When Cs2LiNp3S8 (P1) is calculated with r²SCAN+rVV10, the conduction-band effective mass is 3.10 m_e.

We ran r²SCAN+rVV10 on Cs2TiSe3 (Cmcm) and found that its conduction-band effective mass is 0.99 m_e.

We ran r²SCAN on CuTlPS<sub>3</sub> (P2<sub>1</sub>/c) and found that its conduction-band effective mass is 0.66 m_e.

When KAg(SO4)2 (P-1) is calculated with r²SCAN, the conduction-band effective mass is 11.00 m_e.

When C<sub>9</sub>H<sub>9</sub>Br<sub>2</sub>CuN<sub>2</sub> (C2/m) is calculated with r²SCAN+rVV10, the conduction-band effective mass is 4.80 m_e.

When MnYCsCl<sub>6</sub> (P312) is calculated with r²SCAN+U+rVV10, the conduction-band effective mass is 5.80 m_e.

We ran r²SCAN on RuBiO<sub>4</sub> (Pc) and found that its conduction-band effective mass is 2.10 m_e.

When Rh<sub>3</sub>CaO<sub>6</sub> (P2<sub>1</sub>/m) is calculated with r²SCAN, the conduction-band effective mass is 15.00 m_e.

When C11H19NO (P-1) is calculated with r²SCAN+rVV10, the conduction-band effective mass is 2.40 m_e.

We ran r²SCAN+rVV10 on NpHgAgCl<sub>6</sub> (P312) and found that its conduction-band effective mass is 0.47 m_e.

When NbFeBa<sub>4</sub>O<sub>8</sub> (P2<sub>1</sub>/c) is calculated with r²SCAN+U, the conduction-band effective mass is 5.00 m_e.

When Ti<sub>5</sub>Li<sub>7</sub>O<sub>12</sub> (P1) is calculated with r²SCAN+U, the conduction-band effective mass is 5.00 m_e.